Simulation summary

MgZnO2:Zr (space group Pmc2₁) with Zr substituting 12.5% of Zn, [Zr_Zn] = 2.6×10²¹ cm⁻³, ordered alloy, periodic array of neutral dopants, at the undoped r2SCAN lattice by r2SCAN (remark: not checked against measurements; the host is distorted throughout the cell) => direction-averaged linear strain of the lattice at zero stress 0.895 %, Δa/a₀ on relaxing the cell 0.782 %, free-cell lattice strain along b 0.591 %, Δc/c upon cell relaxation 1.313 %, relative change in lattice parameter per unit dopant concentration 3.38 Å3, calculated energy gap change attributable purely to doping-induced lattice strain -0.091 eV